Within harmonic transition-state theory on RPBE//rev-vdW-DF2, CH3CH2OH* → CH3CHOH* + H* on Rh(111) already carrying 9.9 × 10¹⁴ F adatoms/cm² (1.01 nm² cell) (remark: includes a transfer of charge that depends on the cell, and is probably overstated) is found to have a log10 of the backward rate constant in s⁻¹ (300 °C, per site at unit coverages) of -5.6.